monoclinic HfO2, space group P21/c, doped with gadolinium (6.25% of cation sites) and containing 1.56% compensating oxygen vacancies (clamped to the polar phase's (111) plane at -1% biaxial strain, in its own lowest orientation, one quasi-random Hf30Gd2O63 cell) was studied in r2SCAN+rVV10 (remark: the monoclinic phase is strongly distorted), where its volume per cation site equals 34.76 Å³ and its mean in-plane stress (positive if tensile) equals 0.7 GPa.
Within r2SCAN+rVV10, polar Pca2₁ HfO2 containing Y on 6.25% of cation sites together with compensating O-site vacancies on 1.56% of O sites ((111) film at -1% biaxial strain, one quasi-random Hf30Y2O63 cell) is found to have a volume per cation site of 33.13 Å³, a mean polar displacement of the anions from their fluorite sites of 0.278 Å and a mean in-plane stress (positive if tensile) of -3.8 GPa.
Within r2SCAN+rVV10, cubic (B1) Al0.75Sc0.25N with 4.17% cation-site Mg and 4.17% anion-site O substitution (stress-free, one quasi-random Al34Sc12Mg2N46O2 cell) is found to have a volume per cation site of 18.24 Å³.
m-phase ZrO2 (P21/c) with a titanium content of 12.5% of all cations (clamped to the polar phase's (001) plane at -2% biaxial strain, in its own lowest orientation, one quasi-random Zr28Ti4O64 cell) was studied in r2SCAN+rVV10, where its volume per cation site equals 33.38 Å³ and its mean in-plane stress (positive if tensile) equals -8.2 GPa.
Within r2SCAN+rVV10, antipolar orthorhombic (Pbca) Hf0.5Zr0.5O2 with Ge on 3.12% of the cation sites and uncompensated vacancies on 1.56% of the O sites (stress-free, one quasi-random Zr16Hf15GeO63 cell) is found to have a volume per cation site of 33.38 Å³.
wurtzite GaN with 2.08% Be on the cation sublattice and 2.08% O on the anion sublattice (stress-free, one quasi-random Ga47BeN47O cell, lowest unconstrained path found for polarization reversal in 48 formula units) was studied in r2SCAN+rVV10, where its volume per cation site (at the transition state) equals 23.03 Å³, its c/a ratio (at the transition state) equals 1.645 and its calculated band gap (at the transition state) equals 2.24 eV.
polar Pca2₁ Hf0.5Zr0.5O2 containing Gd on 6.25% of cation sites together with compensating O-site vacancies on 1.56% of O sites ((001) film at -2% biaxial strain, one quasi-random Hf15Zr15Gd2O63 cell) was studied in r2SCAN+rVV10, where its volume per cation site equals 33.05 Å³, its mean polar displacement of the anions from their fluorite sites equals 0.287 Å and its mean in-plane stress (positive if tensile) equals -9.6 GPa.
titanium-doped zinc blende Al0.67Sc0.33N, 6.25% of cation sites, with vacancy compensation on 2.08% of cation sites (stress-free, one quasi-random Al28Sc16Ti3N48 cell) was studied in r2SCAN+rVV10, where its volume per cation site equals 23.59 Å³.
Within r2SCAN+rVV10, La–Ga co-doped polar o-phase Hf0.5Zr0.5O2 (Pca2_1) with La on 6.25% and Ga on 6.25% of cation sites, compensated by vacancies on 3.12% of O sites (stress-free, one quasi-random Hf14Zr14La2Ga2O62 cell) is found to have a volume per cation site of 33.89 Å³ and a mean polar displacement of the anions from their fluorite sites of 0.251 Å.
polar orthorhombic HfO2 (space group Pca2_1) with 12.5% of the cations replaced by Al and 6.25% of the anions replaced by F (stress-free, one quasi-random Hf28Al4O60F4 cell, lowest unconstrained path found for polarization reversal in 32 formula units) was studied in r2SCAN+rVV10 (remark: a more distorted form of the stress-free polar phase is lower), where its volume per cation site (at the transition state) equals 33.18 Å³ and its calculated band gap (at the transition state) equals 4.96 eV.
oxygen-deficient antipolar Pbca Hf0.5Zr0.5O2 with cation fractions of 6.25% Gd and 6.25% Ga compensated by vacancies at 3.12% of the oxygen positions (stress-free, one quasi-random Hf14Zr14Gd2Ga2O62 cell) was studied in r2SCAN+rVV10, where its volume per cation site equals 33.59 Å³.
cubic (B1) Al0.75Sc0.25N with 12.5% Zn on the cation sublattice and 4.17% compensating vacancies on the N sublattice (stress-free, one quasi-random Al30Sc12Zn6N46 cell) was studied in r2SCAN+rVV10, where its volume per cation site equals 18.61 Å³.
Within r2SCAN+rVV10, polar Pca2₁ Hf0.5Zr0.5O2 containing Mg on 6.25% of cation sites together with compensating O-site vacancies on 3.12% of O sites (stress-free, one quasi-random Hf15Zr15Mg2O62 cell, uniform polarization reversal with oxygen crossing the cation planes, through Pbcm) is found to have a volume per cation site (at the transition state) of 32.85 Å³ and a calculated band gap (at the transition state) of 3.84 eV.
Within r2SCAN+rVV10, polar orthorhombic (Pca21) Hf0.5Zr0.5O2 with Ge on 3.12% of the cation sites and Ti on 3.12% of the cation sites (stress-free, one quasi-random Hf15Zr15GeTiO64 cell) is found to have a volume per cation site of 33.34 Å³ and a mean polar displacement of the anions from their fluorite sites of 0.261 Å.
Within r2SCAN+rVV10, wurtzite AlN with Mg on 12.5% of the cation sites and Zr on 12.5% of the cation sites, with the dopants filling whole columns along c (stress-free, Al36Mg6Zr6N48 cell) is found to have a volume per cation site of 22.32 Å³, a c/a ratio of 1.559 and a mean internal parameter u of 0.3914.
Within r2SCAN+rVV10, wz-ZnO ((0001) film at +2% biaxial strain, lowest unconstrained path found for polarization reversal in 48 formula units) is found to have a volume per cation site (at the transition state) of 23.98 Å³, a c/a ratio (at the transition state) of 1.555 and a calculated band gap (at the transition state) of 1.24 eV.